Simulation summary

| compound | space group | method | lowest zone-center optical phonon frequency (negative if imaginary) [cm^-1] |
|---|---|---|---|
| MoWO5 | Amm2, #38 | DFT (r2SCAN) | 85.76 |